The nitrogen-vacancy (NV) center (NC–VC) in cubic diamond (carbon) (q = +1, C3v) was studied in r2SCAN meta-GGA, where its average N–C bond length over 3 bonds to the defect N equals 1.482 Å and its net spin magnetic moment equals 0 Bohr magnetons.